DFT results

Task: estimate the r2SCAN meta-GGA result for RbTaS3 (Pna21).
Answer: ΔEf -1.33 eV atom⁻¹

Q: What does r2SCAN meta-GGA give for Be2AlF7 (I4/mmm)?
A: The ΔEf is -3.54 eV atom⁻¹.

Q: What does r2SCAN meta-GGA give for ZnBe4S5 (I-4)?
A: The ΔEf is -1.16 eV atom⁻¹.

Q: What does r2SCAN meta-GGA give for Mn4FePt5 (Pmmm)?
A: The ΔEf is -0.66 eV atom⁻¹.